Compound & Symmetry & Case & Method & Result \\
\hline
orthorhombic Al$_2$NP & Pmn2$_1$, No. 31 & +3% biaxial strain in the (001) plane & PBEsol on HSE06 bands + spin-orbit coupling & 300 K electron mobility averaged over x, y and z 496.5 cm² V⁻¹ s⁻¹; electron mobility μ$_n$ (avg. in strained plane, T = 300 K) 533.6 cm² V⁻¹ s⁻¹; out-of-plane electron mobility at 300 K under in-plane strain 422.3 cm² V⁻¹ s⁻¹; μ$_h$ (300 K, directional average) 83.92 cm² V⁻¹ s⁻¹; mean in-plane hole mobility at 300 K (plane of strain) 96.81 cm² V⁻¹ s⁻¹; mobility of holes along the normal to the strained plane at T = 300 K 58.16 cm² V⁻¹ s⁻¹ \\
monoclinic MgSbS$_2$Cl & C2/m, No. 12 & - & SCAN & formation enthalpy -1.14 eV/atom \\